| crystal | case | functional | remark | NQCC C_Q for ¹⁷O [MHz] |
|---|---|---|---|---|
| a-GaZnO (Ga:Zn = 1:5) | O atom (bonded to 1 Ga and 2 Zn at 1.81 to 1.96 Å), sample 2, generated by quenching, no defect introduced | HSE06 on r2SCAN geometries | such values missed their lab check; a learned potential made the glass | 5.09 |